Computed values

| compound | symmetry | method | remark | ScInAl2N4–ScInGa2N4 mixing energy (Cm endmembers as reference) [meV/atom] |
|---|---|---|---|---|
| ScInAlGaN4 | Cm | optB88-vdW | doubtful: it includes the strain energy of another functional's geometry | 1.308 |